We ran r²SCAN molecular dynamics on a primary knock-on boron atom in BN (hexagonal BN structure, bonded to 3 N, 192-atom cell at 0 K, at r2SCAN+rVV10's lattice, kicked about 3° off [11-20], 33° from pointing at a bonded neighbour, on a line that passes 0.1 Å from the B atom 2.5 Å ahead) and found that its maximum kinetic energy of any atom other than the PKA at a recoil energy of 11.9 eV is 2.6 eV, its maximum kinetic energy of any atom other than the PKA at a recoil energy of 14.3 eV is 3.1 eV, its maximum kinetic energy of any atom other than the PKA at a recoil energy of 17.2 eV is 3.5 eV, its maximum kinetic energy of any atom other than the PKA at a recoil energy of 20.6 eV is 4.1 eV, its maximum kinetic energy of any atom other than the PKA at a recoil energy of 24.8 eV is 4.6 eV and its maximum kinetic energy of any atom other than the PKA at a recoil energy of 29.7 eV is 5.3 eV.
When a recoiling O atom in InGaZnO4 (layered, Ga/Zn-ordered structure, axes b < a < c, bonded to 1 Ga and 3 In, 182-atom cell at 0 K, kicked along [-1 0.49 -0.37], 60° from pointing at a bonded neighbour, on a line that passes 0.8 Å from the Zn atom 3.7 Å ahead) is calculated with r²SCAN molecular dynamics, the maximum kinetic energy of any atom other than the PKA at a recoil energy of 11.9 eV is 1.6 eV, the maximum kinetic energy of any atom other than the PKA at a recoil energy of 14.3 eV is 1.5 eV, the maximum kinetic energy of any atom other than the PKA at a recoil energy of 17.2 eV is 3.8 eV and the maximum kinetic energy of any atom other than the PKA at a recoil energy of 18.8 eV is 4.6 eV.
When a primary knock-on silicon atom in SiC in P63mc (4H structure, 0 K, supercell of 192 atoms, struck atom 4-fold coordinated by C on one of the symmetry-distinct sites, initial velocity ≈3° from [000-1] and 68° from the line to a bonded atom, aimed 0.2 Å wide of the C atom 3.1 Å down the path) is calculated with r²SCAN molecular dynamics, the maximum kinetic energy of any atom other than the PKA at a recoil energy of 35.7 eV is 10.1 eV, the maximum kinetic energy of any atom other than the PKA at a recoil energy of 39.1 eV is 11.9 eV, the maximum kinetic energy of any atom other than the PKA at a recoil energy of 42.8 eV is 13.6 eV, the maximum kinetic energy of any atom other than the PKA at a recoil energy of 51.4 eV is 18.3 eV, the maximum kinetic energy of any atom other than the PKA at a recoil energy of 61.6 eV is 24.3 eV and the maximum kinetic energy of any atom other than the PKA at a recoil energy of 74 eV is 31.9 eV.
We ran r²SCAN molecular dynamics on a primary knock-on hafnium atom in HfO2 (baddeleyite-type monoclinic phase, a < b < c, β = 99°, 7 O neighbours, 192 atoms at 0 K, PKA launched ≈3° from [-100], at 46° to the closest bond vector, impact parameter 0.9 Å to the O atom 3.4 Å along the path) and found that its maximum kinetic energy of any atom other than the PKA at a recoil energy of 11.9 eV is 1.8 eV, its maximum kinetic energy of any atom other than the PKA at a recoil energy of 14.3 eV is 1.1 eV, its maximum kinetic energy of any atom other than the PKA at a recoil energy of 17.2 eV is 1.6 eV, its maximum kinetic energy of any atom other than the PKA at a recoil energy of 20.6 eV is 2.3 eV, its maximum kinetic energy of any atom other than the PKA at a recoil energy of 24.8 eV is 3.1 eV and its maximum kinetic energy of any atom other than the PKA at a recoil energy of 29.7 eV is 4.0 eV.